According to r2SCAN+rVV10, Ba3In2Sb4 [C2/c] has an atomic volume of 38.0 Å^3/atom.
According to r2SCAN+rVV10, Cs3PdS2 [R-3c] has an atomic volume of 38.8 Å^3/atom.